According to DD-RSH-CAM, a molybdenum-for-boron substitution in cubic boron phosphide has an emission linewidth at 300 K for electron capture by the +1 charge state of 0.23 eV.
According to HSE06, interstitial Cr in ceria (CeO2) [Fm-3m] (remark: a lower state may be missing; this method missed its lab check on levels) has an emission linewidth at 300 K for electron capture by the +4 charge state of 0.64 eV.